Simulation summary

Within LAK on r2SCAN geometries, an In atom (bonded to 5 O; to 6 O without the defect; 3.53 Å from the defect) at an O vacancy (charge +2; the missing O was bonded to 3 In and 1 Zn; nearest metals In at 2.0 Å, Zn at 2.2 Å, In at 2.4 Å, In at 2.5 Å and In at 3.5 Å) in amorphous InZnO_x (In/Zn = 1/1) (remark: such values missed their lab check, which had only other elements; a learned potential made the glass; the sign means little, as η is near 1) is found to have a quadrupole coupling C_Q of ¹¹⁵In of 184 MHz.
Within PBEsol on HSE06 geometries, the magnesium-beryllium pair (MgAl–BeAl) in wurtzite AlN (space group P6_3mc, no. 186) (charge 0, spin 1, about C1 symmetry, nucleus: Al with 4 N at 1.87 to 1.90 Å, 1.89 Å from the atom with the most spin) (remark: the isotropic part lacks core polarization) is found to have an isotropic ²⁷Al hyperfine coupling a of -10.7 MHz and an axial ²⁷Al hyperfine coupling b (A∥ = a + 2b) of 0.42 MHz.
Within LDA, wurtzite-type GaN with zinc substituted on 25% and germanium on 25% of the cation sites (zero stress, single Ga24Zn12Ge12N48 SQS, lowest-energy unconstrained switching path found, 48 f.u. reversed) (remark: not checked against measurements) is found to have a switching barrier of 115.2 meV per formula unit.
Within harmonic transition-state theory on r2SCAN+rVV10//rev-vdW-DF2, MoI4* + SiH3* -> MoI3* + SiH3I* on Si-terminated Mo5Si3 (110) (remark: the same calculation in rev-vdW-DF2 missed its lab check on barriers; only an estimate, as no saddle converged) is found to have a log10 of the forward rate constant in s⁻¹ (200 °C, per site at unit coverages) of 2.9, a log10 of the forward rate constant in s⁻¹ (300 °C, per site at unit coverages) of 4.5, a log10 of the forward rate constant in s⁻¹ (400 °C, per site at unit coverages) of 5.7 and a log10 of the backward rate constant in s⁻¹ (300 °C, per site at unit coverages) of -6.7.
A C atom (in C10H10Ni; bonded to H, 2 C and Ni; one of 8 alike) of reacted NiCp2 (turned into C11H13Ni (with CH3 from the slab, on Si)) on (101) face of alpha-cristobalite SiO2 with 2.4 O-bound trimethylsilyl groups and 2.4 OH groups per square nanometre (θ = 0.61 nm⁻²) was studied in r2SCAN ΔSCF on r2SCAN+rVV10 geometries (remark: not checked against measurements; one of several forms of this termination; other products may be lower), where its core-level C 1s binding-energy shift (relative to C bonded to 4 H in gaseous CH4) equals -1.96 eV, its initial-state part of the C 1s shift (relative to C bonded to 4 H in gaseous CH4) equals 0.47 eV and its final-state (screening) part of the C 1s shift (relative to C bonded to 4 H in gaseous CH4) equals -2.43 eV.
A surface O atom (bonded to 3 Zr, and to S of the adsorbate; 0.7 Å below the adsorbate-free surface's top heavy atom) beside reacted SOCl2 (split into OS (on O and Zr), HCl (with H from the slab, on Zr) and Cl (on Zr)) on hydroxylated monoclinic ZrO2(-111), with 4.5 bridging OH per nm² (coverage 0.75 per nm²) was studied in r2SCAN+rVV10 (remark: other products may be lower), where its shortest bond length O-Zr equals 2.33 Å, its longest bond length O-Zr equals 2.57 Å and its bond length O-S (to the adsorbate) equals 1.63 Å.
The vacancy-boron pair (VN–BGa) in wurtzite GaN (space group P6_3mc, no. 186) (charge +1, C3v symmetry, local vibrational mode: the 5th highest of 5, 2-fold degenerate, in a phonon gap) was studied in r²SCAN, where its share of the mode's kinetic energy (on an N 1.53 Å from the defect's B, the highest in share of 3 such) equals 0.21, its share of the mode's kinetic energy (on an N 1.53 Å from the defect's B, the 2nd highest in share of 3 such) equals 0.21, its share of the mode's kinetic energy (on an N 1.53 Å from the defect's B, the 3rd highest in share of 3 such) equals 0.20 and its share of the mode's kinetic energy (on the defect's B) equals 0.19.
InMe3 adsorbed on bare tetragonal W2N(001), of the β-Mo2N type (coverage 0.68 per nm², reacted: split into InCH3 (on W) and 2 × CH3 (on W), 2 In-C bonds opened) was studied in r2SCAN+rVV10 (remark: the surface is metastable, as it has a lower form), where its shortest bond from adsorbate In to surface W equals 2.87 Å, its shortest bond from adsorbate C to surface W equals 2.17 Å and its shortest bond from adsorbate H to surface W equals 2.03 Å.
the reaction NH3* → NH2* + H* on Ru(10-15) precovered with 1.8 (Cp) per nm² (1.69 nm² cell) was studied in optB88-vdW//rev-vdW-DF2 (remark: not checked against measurements), where its reaction energy (each species adsorbed separately) equals -0.64 eV.
The etch reaction CuCl(s) + 2 pyridine(g) → CuCl(py)2(g) (py = pyridine) of CuCl (bulk) (space group F-43m) was studied in r2SCAN+rVV10, where its overall reaction energy per atom removed equals -0.08 eV.
Within HSE06, an O atom (bonded to 1 Ge at 1.77 Å and 2 Hf at 2.24 to 2.40 Å; 3.7 Å from the defect's centre; 0.8 Å into the amorphous HfO2 from the interface) at a Ge dangling bond (backed by three Ge) with added F (charge 0; at the interface) in a stack of HfO2/Ge(001) (remark: one small model of the interface) is found to have an intrinsic-atomic-orbital (IAO) charge of O (ground state) of -0.84 e.
A carbon-for-yttrium substitution (CY) in orthorhombic YF3 was studied in r2SCAN with HSE06 band edges (remark: this method missed its lab check on levels), where its zero phonon line (electron capture at charge +1) equals 5.16 eV, its relaxation energy (electron capture at charge +1) equals 4.34 eV and its classical barrier to nonradiative capture (electron capture at charge +1) equals 0.04 eV.